Simulation summary

formula  symmetry  system  method  remark  result
C9H7As3  P-1  at p = 4 GPa  HSE06+D3(BJ)  -  calculated lowest direct bandgap 0.832 eV
CrV2WN4 (chromium vanadium tungsten nitride)  P-6m2  +3% uniaxial deformation along [0001], cell otherwise fixed  SOGGA  -  average DOS within approximately ±0.2 eV of the Fermi level 0.548 states/eV per atom; E_strained − E_unstrained 20.34 meV per atom; stress along the uniaxial loading direction (positive for tension) 24.79 GPa
2H-CuAlO2  P63/mmc  +6.75% [1-100]/[0001] shear strain  rigid-ion Morse (force field)  -  E_strained − E_unstrained -3.931 meV per atom; τ_shear -1.767 GPa
Co6AlGaSi4  P6/mmm  -  LDA  -  average DOS within approximately ±0.4 eV of the Fermi level 0.845 states/eV per atom; maximum local spin moment 0.000 Bohr magnetons
Ga3B5N6Sb2  Pm  at p = 2.5 GPa  PBEsol  -  longest B–neighbour distance in the first coordination sphere 1.548 Å; ΔV/V_0 -8.127 %
Co7Ni2Cu  P3m1  -3.6% uniaxial strain along [0001]  r²SCAN  -  mean strain normal to the load axis 0.885 %
WRuCoSi3  Pmm2  -  PET-OMat-S (machine-learned potential)  -  bulk modulus B 184 GPa
Mg7Se5Te2  R3m  -  HSE06  -  calculated lowest direct bandgap 2.447 eV
Ta5Se4 (tantalum selenide)  I4/m  -  AM05  -  average DOS within approximately ±0.2 eV of the Fermi level 0.508 states/eV per atom
ordered Si2.5Ge1.5C  R3m  +2.25% [11-20]/[1-100] shear strain  r²SCAN  -  ⟨d_NN⟩ 2.096 Å; shortest C–neighbor distance in the first coordination shell 1.901 Å; longest C–neighbour distance in the first coordination sphere 2.171 Å
Ag5Cu3  P2/m  -  PET-OMAD-S (machine-learned potential)  -  atomic volume 14.7 A^3/atom
NbSiSe  P4/nmm  +1.6% biaxial strain in the (001) plane  HSE06+D3(BJ)  -  average DOS within approximately ±0.2 eV of the Fermi level 0.288 states/eV per atom
Zr-Ta-Mo compound ZrTaMo6  Amm2  -  r2SCAN+SOC  doubtful  average DOS within approximately ±0.2 eV of the Fermi level 0.490 states/eV per atom
ordered SnS0.5Se0.25Te0.25  R3m  -  r²SCAN  doubtful: the gap is so narrow that the bands may be inverted  conduction-band effective mass 0.14 m₀
LiSc2BiO6 (lithium scandium bismuth oxide)  R3  -  HSE06  -  calculated lowest direct bandgap 4.028 eV; harmonic mean of the directional hole effective masses 1.897 m₀
Sr3Al3Si2SbO14  P321  -0.75% biaxial strain in the (0001) plane  HSE06  -  a 8.165 Å; unit cell dimension c 5.047 Å; mass per unit volume 4.250 g/cm3; ⟨d_NN⟩ 1.809 Å; shortest Sb–neighbor distance in the first coordination shell 1.974 Å; longest Sb–neighbour distance in the first coordination sphere 1.974 Å
Sc2Fe2Ge3 (scandium iron germanide)  Cmcm  -  r²SCAN  -  E_f -0.49 eV per atom
BiOBr  -  2D sheet, same cell size and shape as BiOCl  PBEsol  -  CBM depth below vacuum 4.63 eV
MnAsS4  C2/m  spiral magnetic structure, 120° turn angle  LDA  -  maximum local spin moment 2.149 Bohr magnetons; energy relative to the ferromagnetically initialized state 48.04 meV per Mn atom
Ho-Fe-Au compound HoFe3Au2  P6/mmm  same cell size and shape as HoFe3Cu2  PBEsol  -  calculated energy gap 0.00 eV
Ca-Co-Pd-Ga compound CaCoPd2Ga4  R-3m  -  PBEsol  -  E_f -0.52 eV per atom
Sc-Ru-Ir-Al compound Sc3RuIr2Al3  P-62m  uniaxial strain ∥ [0001]: -2.4%  BLYP  -  average DOS within approximately ±0.2 eV of the Fermi level 0.787 states/eV per atom
Au2MoO4 (gold molybdenum oxide)  Fd-3m  -  r²SCAN  -  atomic volume 14.9 A^3/atom
CuBiSb (copper bismuth antimonide)  I4mm  -  sX-LDA  doubtful  average DOS within approximately ±0.2 eV of the Fermi level 0.357 states/eV per atom; average Fermi velocity 11.57 10⁵ m/s